{"formula": "TaRu (101) (P4/mmm)/Ag2GeO3 (011) (P2_12_12_1)", "xc": "r2SCAN+rVV10", "closest atomic contact across the interface [Å]": 1.89, "potential step due to the interface dipole [eV]": -0.25}
{"formula": "CuInS2 (101) (I-42d)/ZnSiAs2 (101) (I-42d), fit 2", "xc": "r2SCAN+rVV10", "reversible work per unit area to separate the interface into two free surfaces [J/m^2]": 0.86, "minimum atom–atom separation across the interface [Å]": 2.32, "interface dipole barrier [eV]": 0.27}
{"formula": "largely disordered NiTa on amorphous ZrO2 with 7 O/nm² between them", "xc": "r2SCAN meta-GGA", "remark": "a learned potential made the glass", "electrode work function (WF) after interface cleavage [eV]": 4.800}
{"formula": "Mg3BN3 (10-10) (P6_3/mmc)/SrV2O6 (101) (Pnma)", "xc": "r2SCAN+rVV10", "work per unit area to separate the interface into two free surfaces [J/m^2]": 1.16, "closest atomic contact across the interface [Å]": 1.98, "potential step due to the interface dipole [eV]": -0.11}